Compound	System	Method	Remark	Total electron-impact ionization cross section at 50 eV [Å²]	Total electron-impact ionization cross section at 70 eV [Å²]	Total electron-impact ionization cross section at 100 eV [Å²]	Total electron-impact ionization cross section at 200 eV [Å²]	Total electron-impact ionization cross section at 500 eV [Å²]	Total electron-impact ionization cross section at 1000 eV [Å²]
gaseous LuCl	name: lutetium monochloride	binary-encounter-Bethe (BEB) theory on Hartree-Fock orbitals with an ωB97M-V threshold	not checked against measurements; Hartree-Fock's electronic state may differ from DFT's	8.12	8.16	7.70	6.04	3.75	2.43